r²SCAN run on Ti3Pt4Sb4 (I-42m) finished: electron effective mass in the ab plane = 1.2 m_0, electron effective mass along c = 0.82 m_0
r2SCAN+rVV10 run on CaV2O2F8 (C2/m) finished: electron effective mass along b = 10 m_0, electron effective mass along the a axis = 11 m_0
r2SCAN+rVV10 run on PaS2Br2 (C2/m) finished: electron effective mass along b = 2.0 m_0, electron effective mass along the a axis = 2.4 m_0, me* (⊥ ab) = 7.9 m_0
r²SCAN run on RaFeIO6 (P312) finished: electron effective mass in the ab plane = 1.9 m_0, electron effective mass along c = 6.6 m_0
r2SCAN+rVV10 run on RbErSnTe3 (P2_1/m) finished: electron effective mass along b = 0.14 m_0, me* at 3° from a = 1.0 m_0, electron mass 3° off the ab-plane normal = 5.0 m_0
r2SCAN+U+rVV10 run on RbCrGe2Cl8 (P-3) finished: electron effective mass in the ab plane = 2.5 m_0, electron effective mass along c = 36 m_0
r²SCAN run on RbC3O3 (C2/m) finished: effective mass mn* for electrons 15° away from the c axis = 1.1 m_0, CB effective mass me* at 15° from the a* direction = 2.6 m_0, electron effective mass along b = 5.5 m_0
r2SCAN+rVV10 run on C11H18O3 (P21) finished: electron effective mass along the a axis = 2.4 m_0, electron effective mass along b = 2.4 m_0, me* (⊥ ab) = 46 m_0